Calculations on gaseous AsO2H⁺ (doublet, cation of: hydridodioxoarsenic) with ωB97X-D3(BJ) yield a shortest centre–ligand As–O bond distance of 1.572 Å, a max. central atom-ligand distance d(As-O) of 1.720 Å, an As–H separation of 1.508 Å, a minimum H-As-O angle of 106 °, a max. bond angle H-As-O of 131 ° and an oxygen–arsenic–oxygen angle of 123 °.